First-principles data

compound & space group & system & method & remark & isotropic hyperfine parameter a for zirconium-91 [MHz] \\
\hline
monoclinic ZrO2 & P21/c & F on O's site next to Sc on Zr's site, charge +1, spin 1/2, on the O site with 3 Zr at a mean 2.09 Å, about C1 symmetry, nucleus: Zr with 7 O at 2.05 to 2.24 Å, 2.19 Å from the atom with the most spin & DD-PBE0 on HSE06 geometries & the isotropic part is numerically unsure by about 3 MHz; the isotropic part lacks core polarization & 9.79 \\
ordered Hf$_{0.5}$Zr$_{0.5}$O$_{2}$ & #7 & Ta incorporated on the Hf sublattice paired with the O self-interstitial, polar orthorhombic phase, Hf and Zr in alternate (001) planes, charge -2, spin 1/2, about C1 symmetry, nucleus: Zr with 7 O at 2.03 to 2.30 Å, 3.42 Å from the atom with the most spin & r2SCAN on HSE06 geometries & hardly checked against measurements for such a metal; the isotropic part is numerically unsure by about 3 MHz; the isotropic part lacks core polarization; in a test radical the isotropic part was over 25% off the all-electron value & -1.72 \\